First-principles data

We ran optB86b-vdW on the (110) surface of IrCu8 in I4/mmm (10.8 Å film) and found that its average DOS within approximately ±0.2 eV of the Fermi level is 0.462 states/eV per atom.
We ran GAM on a (101)-oriented surface of CaRuAsF in P4/nmm (10.8 Å thick) and found that its average DOS within approximately ±0.2 eV of the Fermi level is 0.312 states/eV per atom.
When a slab cut parallel to the (001) plane of Mg-Rh-Zn compound MgRhZn (thickness t ≈ 14 Å (ordered-cell indices), In substitution at the outermost Mg sites) is calculated with mBEEF, the average DOS within approximately ±0.2 eV of the Fermi level is 0.444 states/eV per atom.
We ran DFT (PBEsol) on a (110)-oriented surface of Nb-Mo-Ru compound Nb5Mo4Ru in P4/mmm (9.0 Å thick) and found that its average DOS within approximately ±0.2 eV of the Fermi level is 0.840 states/eV per atom.
We ran r2SCAN meta-GGA on the Mg-Mn-Pd compound MgMnPd6 in I4mm and found that its average DOS within approximately ±0.2 eV of the Fermi level is 0.772 states/eV per atom, its spin polarization near the Fermi level is -24.43 % and its maximum site-projected spin moment is 4.128 μ_B.
When the (101) surface of Y3CuZn2 in P4/mmm (13.2 Å film) is calculated with DFT (PBEsol), the average DOS within approximately ±0.2 eV of the Fermi level is 0.925 states/eV per atom.
When the Au-Ag-In compound Au2Ag3In2 in C2/m is calculated with OFR2, the average DOS within approximately ±0.2 eV of the Fermi level is 0.278 states/eV per atom.
We ran rVV10 on a freestanding sheet of TiSbSe4 in C2/m (3-layer-thick film) and found that its average DOS within approximately ±0.2 eV of the Fermi level is 0.501 states/eV per atom.
We ran DFT (PBEsol) on the (10-10) surface of Rh2Ni in P-3m1 (4.6 Å film) and found that its average DOS within approximately ±0.2 eV of the Fermi level is 1.914 states/eV per atom, its spin polarization near the Fermi level is -18.47 % and its maximum site-projected spin moment is 0.677 μ_B.
When a (10-10)-oriented surface of Sc-Rh-Cu-Zn compound Sc4Rh2CuZn in R-3m (5.3 Å thick) is calculated with r²SCAN+rVV10, the average DOS within approximately ±0.2 eV of the Fermi level is 0.830 states/eV per atom.
We ran DFT-LDA on the (100) surface of YNi2Al2 in I4/mmm (4.0 Å film) and found that its average DOS within approximately ±0.2 eV of the Fermi level is 0.694 states/eV per atom.
We ran TM on a slab cut parallel to the (001) plane of Y-Ru-Sn compound YRuSn2 (with a thickness of about 11 Å, orientation given in the ordered crystal's own axes) and found that its average DOS within approximately ±0.2 eV of the Fermi level is 0.555 states/eV per atom.
When a (110)-oriented surface of Mo-Rh compound MoRh in P4/mmm (5.8 Å thick) is calculated with r2SCAN meta-GGA, the average DOS within approximately ±0.2 eV of the Fermi level is 1.149 states/eV per atom.
We ran DFT (PBEsol) on a slab cut parallel to the (010) plane of Mg-Zr-Ni compound MgZrNi2 (thickness t ≈ 10 Å (ordered-cell indices), In substitution at the outermost Mg sites) and found that its average DOS within approximately ±0.2 eV of the Fermi level is 0.789 states/eV per atom.
When the (100) surface of Sr2NiO3Cl in P4/nmm (5.7 Å film) is calculated with HISS, the average DOS within approximately ±0.2 eV of the Fermi level is 0.096 states/eV per atom, the spin polarization near the Fermi level is 100 % and the maximum site-projected spin moment is 1.293 μ_B.
We ran rev-vdW-DF2 on tungsten silicide (WSi) in P4/nmm and found that its average DOS within approximately ±0.2 eV of the Fermi level is 0.246 states/eV per atom and its mean carrier speed at the Fermi energy is 4.746 10⁵ m/s.
When a (100)-oriented surface of Ta-Pt compound Ta5Pt in C2/m (9.6 Å thick) is calculated with HISS (remark: doubtful: the cells may differ in a second way, such as a distortion that only some of them made, so their differences needn't come from the stated change), the average DOS within approximately ±0.2 eV of the Fermi level is 0.724 states/eV per atom.
When a (010)-oriented surface of Y-Ir-Ni compound Y2IrNi in Amm2 (11.6 Å thick) is calculated with r²SCAN+rVV10, the average DOS within approximately ±0.2 eV of the Fermi level is 0.657 states/eV per atom.
We ran r2SCAN meta-GGA on the Nb-Mo compound NbMo5 in C2/m and found that its average DOS within approximately ±0.2 eV of the Fermi level is 0.498 states/eV per atom.
When a (11-20)-oriented surface of Hf-Ag-Zn compound HfAgZn in P-6m2 (11.3 Å thick) is calculated with vdW-DF3-opt2, the average DOS within approximately ±0.2 eV of the Fermi level is 0.858 states/eV per atom.
We ran HSE06 hybrid DFT on the (100) surface of CaMgIn in P4/nmm (17.8 Å film) (remark: doubtful) and found that its average DOS within approximately ±0.2 eV of the Fermi level is 0.410 states/eV per atom.
We ran DFT-LDA on cobalt germanide (Co2Ge3) in C2/c and found that its average DOS within approximately ±0.2 eV of the Fermi level is 0.484 states/eV per atom.
We ran mTASK on NaCl-type PuSb and found that its average DOS within approximately ±0.2 eV of the Fermi level is 2.228 states/eV per atom, its mean carrier speed at the Fermi energy is 1.223 10⁵ m/s, its spin polarization near the Fermi level is 94.36 % and its maximum site-projected spin moment is 5.178 μ_B. In the lab, it shows an ordered moment of 0.75 μB (NaCl type, for Pu, ferromagnetic phase).
We ran r2SCAN meta-GGA on Ti3Rh4Au in R-3m and found that its average DOS within approximately ±0.2 eV of the Fermi level is 0.685 states/eV per atom.
When a (11-20)-oriented surface of Au-Cu-In-Sn compound Au2Cu3InSn6 in R-3 (7.5 Å thick) is calculated with HSE06 hybrid DFT, the average DOS within approximately ±0.2 eV of the Fermi level is 0.337 states/eV per atom.
When the Sc-Ag-Ga compound ScAgGa in P-62m is calculated with HSE06 hybrid DFT, the average DOS within approximately ±0.2 eV of the Fermi level is 0.241 states/eV per atom.
We ran DFT (PBEsol) on the (001) surface of CaIrInGa2Al in Pmma (7.1 Å film) and found that its average DOS within approximately ±0.2 eV of the Fermi level is 0.804 states/eV per atom.
We ran DFT (PBEsol) on the Ba-Ir-Pd-Ga compound BaIr2PdGa4 in R-3m and found that its average DOS within approximately ±0.2 eV of the Fermi level is 0.347 states/eV per atom, its G_VRH is 47.56 GPa, its modulus of elasticity (Hill average) is 122.4 GPa, its elastic constant C11 is 202.7 GPa, its elastic constant C12 is 85.79 GPa and its elastic constant C13 is 53.11 GPa.
We ran MVS on a (10-10)-oriented surface of Y3CBi in P6_3/mmc (11.7 Å thick) and found that its average DOS within approximately ±0.2 eV of the Fermi level is 0.768 states/eV per atom.
We ran HSE06 hybrid DFT on a (100)-oriented surface of yttrium scandium antimonide (Y4ScSb5) in I4/m (14.4 Å thick) and found that its average DOS within approximately ±0.2 eV of the Fermi level is 0.084 states/eV per atom.
We ran HSE06 hybrid DFT on the Sc-Pd-Au-In compound Sc4Pd2AuIn in R-3m and found that its average DOS within approximately ±0.2 eV of the Fermi level is 0.529 states/eV per atom.
We ran HISS on the Ta-W compound Ta2W in P-3m1 and found that its average DOS within approximately ±0.2 eV of the Fermi level is 0.690 states/eV per atom and its mean carrier speed at the Fermi energy is 5.123 10⁵ m/s.